Computed values

- gaseous RuH(CO)2, name: dicarbonylhydridoruthenium: binary-encounter-Bethe (BEB) theory on Hartree-Fock orbitals with an ωB97M-V threshold (remark: not checked against measurements; Hartree-Fock's electronic state may differ from DFT's) total electron-impact ionization cross section at 70 eV 11.4 Å², total electron-impact ionization cross section at 100 eV 11.4 Å², total electron-impact ionization cross section at 200 eV 9.58 Å², total electron-impact ionization cross section at 500 eV 5.89 Å², total electron-impact ionization cross section at 1000 eV 3.64 Å²
- gaseous Be(OH), name: hydroxoberyllium: binary-encounter-Bethe (BEB) theory on Hartree-Fock orbitals with an ωB97M-V threshold (remark: not checked against measurements) total electron-impact ionization cross section at 70 eV 3.82 Å², total electron-impact ionization cross section at 100 eV 3.69 Å², total electron-impact ionization cross section at 200 eV 2.95 Å², total electron-impact ionization cross section at 500 eV 1.76 Å², total electron-impact ionization cross section at 1000 eV 1.08 Å²
- gaseous MgCl(NHtBu), name: (tert-butylamido)chloromagnesium: binary-encounter-Bethe (BEB) theory on Hartree-Fock orbitals with an ωB97M-V threshold (remark: not checked against measurements) total electron-impact ionization cross section at 70 eV 18.5 Å², total electron-impact ionization cross section at 100 eV 17.9 Å², total electron-impact ionization cross section at 200 eV 14.0 Å², total electron-impact ionization cross section at 500 eV 8.10 Å², total electron-impact ionization cross section at 1000 eV 4.88 Å²
- gaseous AcOtBu, name: tert-butyl acetate: binary-encounter-Bethe (BEB) theory on Hartree-Fock orbitals with an ωB97M-V threshold (remark: not checked against measurements) total electron-impact ionization cross section at 70 eV 16.9 Å², total electron-impact ionization cross section at 100 eV 16.9 Å², total electron-impact ionization cross section at 200 eV 13.9 Å², total electron-impact ionization cross section at 500 eV 8.35 Å², total electron-impact ionization cross section at 1000 eV 5.11 Å²
- gaseous SiMe3(vinyl), name: vinyltrimethylsilane: binary-encounter-Bethe (BEB) theory on Hartree-Fock orbitals with an ωB97M-V threshold (remark: not checked against measurements) total electron-impact ionization cross section at 70 eV 16.6 Å², total electron-impact ionization cross section at 100 eV 16.1 Å², total electron-impact ionization cross section at 200 eV 12.5 Å², total electron-impact ionization cross section at 500 eV 7.23 Å², total electron-impact ionization cross section at 1000 eV 4.35 Å²
- gaseous CCl2BrI, name: bromodichloroiodomethane: binary-encounter-Bethe (BEB) theory on Hartree-Fock orbitals with an ωB97M-V threshold (remark: not checked against measurements) total electron-impact ionization cross section at 70 eV 16.3 Å², total electron-impact ionization cross section at 100 eV 15.4 Å², total electron-impact ionization cross section at 200 eV 11.7 Å², total electron-impact ionization cross section at 500 eV 6.62 Å², total electron-impact ionization cross section at 1000 eV 3.95 Å²
- gaseous Ru(allyl)Br(CO)2, name: (allyl)bromodicarbonylruthenium: binary-encounter-Bethe (BEB) theory on Hartree-Fock orbitals with an ωB97M-V threshold (remark: not checked against measurements; Hartree-Fock's electronic state may differ from DFT's) total electron-impact ionization cross section at 70 eV 20.6 Å², total electron-impact ionization cross section at 100 eV 20.3 Å², total electron-impact ionization cross section at 200 eV 16.5 Å², total electron-impact ionization cross section at 500 eV 9.87 Å², total electron-impact ionization cross section at 1000 eV 6.04 Å²
- gaseous Cu(OAc)2, name: bis(acetato)copper: binary-encounter-Bethe (BEB) theory on Hartree-Fock orbitals with an ωB97M-V threshold (remark: not checked against measurements; its ionization threshold is unsure; Hartree-Fock's electronic state may differ from DFT's) total electron-impact ionization cross section at 70 eV 14.9 Å², total electron-impact ionization cross section at 100 eV 15.4 Å², total electron-impact ionization cross section at 200 eV 13.6 Å², total electron-impact ionization cross section at 500 eV 8.75 Å², total electron-impact ionization cross section at 1000 eV 5.54 Å²
- gaseous AsF2, name: arsenic difluoride: binary-encounter-Bethe (BEB) theory on Hartree-Fock orbitals with an ωB97M-V threshold (remark: not checked against measurements) total electron-impact ionization cross section at 70 eV 4.80 Å², total electron-impact ionization cross section at 100 eV 4.95 Å², total electron-impact ionization cross section at 200 eV 4.31 Å², total electron-impact ionization cross section at 500 eV 2.74 Å², total electron-impact ionization cross section at 1000 eV 1.72 Å²
- gaseous Ge(OEt)2, name: diethoxogermanium: binary-encounter-Bethe (BEB) theory on Hartree-Fock orbitals with an ωB97M-V threshold (remark: not checked against measurements) total electron-impact ionization cross section at 70 eV 16.5 Å², total electron-impact ionization cross section at 100 eV 16.3 Å², total electron-impact ionization cross section at 200 eV 13.2 Å², total electron-impact ionization cross section at 500 eV 7.82 Å², total electron-impact ionization cross section at 1000 eV 4.76 Å²
- gaseous ReCl4, name: rhenium tetrachloride: binary-encounter-Bethe (BEB) theory on Hartree-Fock orbitals with an ωB97M-V threshold (remark: not checked against measurements; Hartree-Fock's electronic state may differ from DFT's) total electron-impact ionization cross section at 70 eV 15.8 Å², total electron-impact ionization cross section at 100 eV 15.3 Å², total electron-impact ionization cross section at 200 eV 12.1 Å², total electron-impact ionization cross section at 500 eV 7.07 Å², total electron-impact ionization cross section at 1000 eV 4.27 Å²
- gaseous ZrF4(PMe3), name: tetrafluoro(trimethylphosphine)zirconium: binary-encounter-Bethe (BEB) theory on Hartree-Fock orbitals with an ωB97M-V threshold (remark: not checked against measurements; Hartree-Fock's electronic state may differ from DFT's) total electron-impact ionization cross section at 70 eV 17.2 Å², total electron-impact ionization cross section at 100 eV 17.6 Å², total electron-impact ionization cross section at 200 eV 15.1 Å², total electron-impact ionization cross section at 500 eV 9.43 Å², total electron-impact ionization cross section at 1000 eV 5.87 Å²